First-principles data

## NiMnSc2O6 [P21/c]
r2SCAN+U results
mean Bader charge (Ni): 1.33 e
mean Bader charge (Mn): 1.99 e
mean Bader charge (Sc): 2.11 e
mean Bader charge (O): -1.26 e

## norbergite (Mg3SiO4F2)
DFT (r2SCAN) results
mean Bader charge (Mg): 1.78 e
mean Bader charge (Si): 3.30 e
mean Bader charge (O): -1.70 e
mean Bader charge (F): -0.91 e

## La2Ni6ZnGe [C2/m]
DFT (r2SCAN) results
mean Bader charge (La): 1.51 e
mean Bader charge (Ni): -0.43 e
mean Bader charge (Zn): -0.12 e
mean Bader charge (Ge): -0.33 e

## La2NiAl6Si4 [R-3m]
DFT (r2SCAN) results
mean Bader charge (La): 1.44 e
mean Bader charge (Ni): -3.50 e
mean Bader charge (Al): 1.72 e
mean Bader charge (Si): -2.42 e

## SrCoGe [P4/nmm]
r2SCAN+rVV10 results
mean Bader charge (Sr): 1.16 e
mean Bader charge (Co): -0.13 e
mean Bader charge (Ge): -1.03 e

## C10H14ClNO3 [P21]
r2SCAN+rVV10 results
mean Bader charge (C): 0.27 e
mean Bader charge (H): 0.20 e
mean Bader charge (O): -1.20 e
mean Bader charge (N): -1.15 e
mean Bader charge (Cl): -0.75 e

## CaReO4Cl·2H2O [Cmcm]
DFT (r2SCAN) results
mean Bader charge (Ca): 1.70 e
mean Bader charge (Re): 2.99 e
mean Bader charge (O): -1.06 e
mean Bader charge (H): 0.61 e
mean Bader charge (Cl): -0.75 e

## AcRhSbO6 [P-31c]
DFT (r2SCAN) results
mean Bader charge (Rh): 1.64 e
mean Bader charge (Ac): 2.43 e
mean Bader charge (Sb): 3.01 e
mean Bader charge (O): -1.18 e

## Ca2Cu6Ge5 [I4/mmm]
DFT (r2SCAN) results
mean Bader charge (Ca): 1.40 e
mean Bader charge (Cu): -0.07 e
mean Bader charge (Ge): -0.48 e

## B2 RhGa [Pm-3m]
DFT (r2SCAN) results
mean Bader charge (Rh): -0.67 e
mean Bader charge (Ga): 0.67 e

## Er2Cr2C3 [C2/m]
DFT (r2SCAN) results
mean Bader charge (Er): 1.65 e
mean Bader charge (Cr): 0.98 e
mean Bader charge (C): -1.75 e

## BaMg2Zn2Sn2 [R-3m]
DFT (r2SCAN) results
mean Bader charge (Ba): 1.22 e
mean Bader charge (Mg): 1.52 e
mean Bader charge (Zn): -0.64 e
mean Bader charge (Sn): -1.49 e

## Ni4GaSi [Pmc21]
DFT (r2SCAN) results
mean Bader charge (Ni): -0.23 e
mean Bader charge (Ga): 0.39 e
mean Bader charge (Si): 0.54 e

## Nd3CuSnS7 [P63]
DFT (r2SCAN) results
mean Bader charge (Nd): 1.98 e
mean Bader charge (Cu): 0.39 e
mean Bader charge (Sn): 1.61 e
mean Bader charge (S): -1.13 e

## VCoRuIr [Pmmm]
DFT (r2SCAN) results
mean Bader charge (V): 1.26 e
mean Bader charge (Co): 0.05 e
mean Bader charge (Ru): -0.34 e
mean Bader charge (Ir): -0.97 e

## Sm3ReO8 [P21/c]
DFT (r2SCAN) results
mean Bader charge (Sm): 2.23 e
mean Bader charge (Re): 3.11 e
mean Bader charge (O): -1.22 e

## MgHg2 [I4/mmm]
DFT (r2SCAN) results
mean Bader charge (Mg): 1.55 e
mean Bader charge (Hg): -0.78 e

## Sc2RuZnC [P4/mmm]
DFT (r2SCAN) results
mean Bader charge (Sc): 1.61 e
mean Bader charge (Ru): -0.58 e
mean Bader charge (Zn): -0.98 e
mean Bader charge (C): -1.66 e

## Rb2NbF6 [P-3m1]
DFT (r2SCAN) results
mean Bader charge (Rb): 0.92 e
mean Bader charge (Nb): 2.70 e
mean Bader charge (F): -0.76 e

## C3H8Cl4N2O2W [P21/c]
r2SCAN+rVV10 results
mean Bader charge (N): -1.28 e
mean Bader charge (H): 0.16 e
mean Bader charge (W): 2.73 e
mean Bader charge (C): 0.90 e
mean Bader charge (O): -1.04 e
mean Bader charge (Cl): -0.52 e

## Ti3W [Cmcm]
DFT (r2SCAN) results
mean Bader charge (Ti): 0.74 e
mean Bader charge (W): -2.22 e

## InTa2Te4 [Imm2]
r2SCAN+rVV10 results
mean Bader charge (In): 0.54 e
mean Bader charge (Ta): 1.24 e
mean Bader charge (Te): -0.76 e

## TiBiSb [Ima2]
DFT (r2SCAN) results
mean Bader charge (Ti): 1.08 e
mean Bader charge (Bi): -0.41 e
mean Bader charge (Sb): -0.66 e

## Hf2TiFe [Imm2]
DFT (r2SCAN) results
mean Bader charge (Hf): 0.58 e
mean Bader charge (Ti): 0.65 e
mean Bader charge (Fe): -1.82 e